r2SCAN+rVV10 run on isolated slab with 5 metal-atom layers built from bulk P21/c ZrO2 in the (111) orientation, with 2 H2O taken up on each face per 49 Å² cell (remark: not checked against measurements) finished: surface stress fxx (x along the 7.33 Å cell edge, tensile > 0) = 3.91 N/m, surface stress perpendicular to the 7.33 Å cell edge (tensile positive) = 0.46 N/m, unsigned shear surface stress along the cell's 7.33 Å side = 0.79 N/m